DFT results

[r2SCAN] cubic Lu4Os7Ge6 [Im-3m]: elastic shear modulus = 94.7 GPa, E = 243 GPa, Poisson ratio (ν) = 0.28, crystallographic density Dx = 14.6 g/cm^3, inverse volume compressibility = 188 GPa, universal elastic anisotropy index = 0.02
[r2SCAN] orthorhombic TaRuP [Pnma]: elastic shear modulus = 126 GPa, E = 330 GPa, Poisson ratio (ν) = 0.31, crystallographic density Dx = 12.4 g/cm^3, inverse volume compressibility = 284 GPa, universal elastic anisotropy index = 0.19
[r2SCAN] rhombohedral Hf2VCo3 [R-3m]: elastic shear modulus = 90.4 GPa, E = 236 GPa, Poisson ratio (ν) = 0.30, crystallographic density Dx = 11.7 g/cm^3, inverse volume compressibility = 200 GPa, universal elastic anisotropy index = 0.79
[r2SCAN] RuAg2Zn5 [I4/mmm]: elastic shear modulus = 45.2 GPa, E = 121 GPa, Poisson ratio (ν) = 0.34, crystallographic density Dx = 9.21 g/cm^3, inverse volume compressibility = 125 GPa, universal elastic anisotropy index = 2.0
[r2SCAN] tetragonal Ba2ZnGa3Al4 [P-4m2]: elastic shear modulus = 34.5 GPa, E = 85.6 GPa, Poisson ratio (ν) = 0.24, crystallographic density Dx = 4.85 g/cm^3, inverse volume compressibility = 55.2 GPa, universal elastic anisotropy index = 0.13
[r2SCAN+U] rhombohedral Cu3MgFe2O8 [R-3m]: elastic shear modulus = 60.8 GPa, E = 165 GPa, Poisson ratio (ν) = 0.35, crystallographic density Dx = 5.31 g/cm^3, inverse volume compressibility = 189 GPa, universal elastic anisotropy index = 0.88
[r2SCAN] tetragonal Sr2PtAgN [P4/mmm]: elastic shear modulus = 34.1 GPa, E = 87.7 GPa, Poisson ratio (ν) = 0.29, crystallographic density Dx = 7.23 g/cm^3, inverse volume compressibility = 60.9 GPa, universal elastic anisotropy index = 1.5
[r2SCAN+rVV10] orthorhombic germanium disulphide: elastic shear modulus = 14.6 GPa, E = 36.1 GPa, Poisson ratio (ν) = 0.24, crystallographic density Dx = 2.99 g/cm^3, inverse volume compressibility = 20.3 GPa, universal elastic anisotropy index = 2.0; vs measured: density 2.94 g/cm³ (orthorhombic, 287 K); GeS2 (amorphous): shear modulus 6.06 GPa (glass, listed for glass transition range), Young's modulus 20 GPa, bulk modulus 13.5 GPa
[r2SCAN] Mg2Hf2Ir3 [R-3m]: elastic shear modulus = 56.6 GPa, E = 149 GPa, Poisson ratio (ν) = 0.32, crystallographic density Dx = 12.8 g/cm^3, inverse volume compressibility = 133 GPa, universal elastic anisotropy index = 0.69
[r2SCAN+rVV10] Sr6N2Te3 [R-3c]: elastic shear modulus = 28.9 GPa, E = 70.9 GPa, Poisson ratio (ν) = 0.23, crystallographic density Dx = 4.87 g/cm^3, inverse volume compressibility = 43.4 GPa, universal elastic anisotropy index = 0.22
[r2SCAN] monoclinic Sr8Ca2La [C2/m]: elastic shear modulus = 6.8 GPa, E = 17.5 GPa, Poisson ratio (ν) = 0.28, crystallographic density Dx = 2.65 g/cm^3, inverse volume compressibility = 13.5 GPa, universal elastic anisotropy index = 3.7
[r2SCAN] AgPt2Se4 [P2/m]: elastic shear modulus = 25.2 GPa, E = 68.1 GPa, Poisson ratio (ν) = 0.35, crystallographic density Dx = 8.64 g/cm^3, inverse volume compressibility = 75.8 GPa, universal elastic anisotropy index = 0.57
[r2SCAN] tetragonal ZrRhIn2 [I4/mmm]: elastic shear modulus = 49.8 GPa, E = 130 GPa, Poisson ratio (ν) = 0.31, crystallographic density Dx = 8.96 g/cm^3, inverse volume compressibility = 112 GPa, universal elastic anisotropy index = 0.25
[r2SCAN] triclinic Mg2Pd6BP [P-1]: elastic shear modulus = 29.8 GPa, E = 83.1 GPa, Poisson ratio (ν) = 0.39, crystallographic density Dx = 8.05 g/cm^3, inverse volume compressibility = 124 GPa, universal elastic anisotropy index = 3.1
[r2SCAN] Ti12In3Al [P4/mmm]: elastic shear modulus = 35.2 GPa, E = 94.4 GPa, Poisson ratio (ν) = 0.34, crystallographic density Dx = 5.37 g/cm^3, inverse volume compressibility = 97.7 GPa, universal elastic anisotropy index = 12
[r2SCAN] ZrPd9Ga2 [P4/mmm]: elastic shear modulus = 58.1 GPa, E = 157 GPa, Poisson ratio (ν) = 0.35, crystallographic density Dx = 10.9 g/cm^3, inverse volume compressibility = 176 GPa, universal elastic anisotropy index = 1.2